Computed values

Y3RhGa3Sn2 [P-62m]; DFT (r2SCAN); reflectivity (450 nm) 50 %; reflectivity (550 nm) 54 %; reflectivity (633 nm) 52 %; reflectivity (650 nm) 51 %
Sc2ZrSn [P4/mmm]; DFT (r2SCAN); average Bader volume of Sc 14.4 Å^3; average Bader volume of Zr 25.7 Å^3; average Bader volume of Sn 36.6 Å^3
NiSn2 [Cmce]; DFT (r2SCAN); heat of formation -0.09 eV/atom
NbNiB2 [Pnma]; DFT (r2SCAN); average Bader volume of Nb 11.9 Å^3; average Bader volume of Ni 10.3 Å^3; average Bader volume of B 8.1 Å^3